* trigonal Si₁₆Sb₈As₃₀Te₉ (space group P-3), non-spin-polarized: r²SCAN+rVV10 rigidity modulus 15.1 GPa, E-modulus 39 GPa